Computed values

r2SCAN+rVV10 gives the (11-1) surface of BaAuSbTe3 (space group P21/m) (ending in 2 Te over Au) an isotropic part of the surface stress tensor (positive for tension) of 0.2 N/m.
DFT (r2SCAN) gives the (010) surface plane of Mg$_{2}$WO$_{5}$ (space group No. 63) (terminated by 2 O, with 2 Mg beneath) an isotropic part of the surface stress tensor (positive for tension) of 1.0 N/m.